PBE gives BaSrNiAsO6 (I-4m2) (remark: doubtful) a DOS within ~0.4 eV of E_F of 0.390 states/eV per atom.